Within r2SCAN+rVV10, initially bare amorphous InGaZnO4, after adsorbing 7.7 HCl per nm² (1.16 nm² cell) (remark: a rebuilt layer, which a real surface needn't reach; one patch of a glass that a learned potential made) is found to have a mean Bader charge (added Cl bonded to 1 Ga and 1 Zn) of -0.62 e, a mean Cl-Zn bond length (added Cl bonded to 1 Ga and 1 Zn) of 2.391 Å and a mean Cl-Ga bond length (added Cl bonded to 1 Ga and 1 Zn) of 2.317 Å.

Within RPBE//r2SCAN+rVV10, the reaction O-H* + ZrCl4 → O-ZrCl3* + HCl (first ligand exchange) on α-cristobalite SiO2(101) surface with a single-silanol density of 4.9 nm⁻² (in-plane supercell area 1.63 nm²) (remark: r2SCAN+rVV10 missed its lab check on barriers; a lower path may exist; the saddle may be that of another motion) is found to have an activation energy from the adsorbed state of 0.44 eV, an E_TS relative to separated reactants of 0.63 eV, an E_a,rev (from an intermediate) of 0.39 eV and a ΔE‡_overall, largest rise from any state to a subsequent one, desorption step included of 0.75 eV.